Within DFT (r2SCAN), triclinic FeSi4As4 [P1] (remark: signs depend on the cell's orientation) is found to have a piezoelectric coefficient d31 of 0.0 pC/N, a piezoelectric coefficient d32 of -0.3 pC/N, a piezoelectric coefficient d33 of 0.6 pC/N, a piezoelectric coefficient d34 of 1.7 pC/N, a piezoelectric coefficient d35 of -1.6 pC/N and a piezoelectric coefficient d36 of 0.6 pC/N.

Within DFT (r2SCAN), half-Heusler TiCoSb (remark: signs depend on the cell's orientation) is found to have a piezoelectric coefficient d14 of -18.0 pC/N.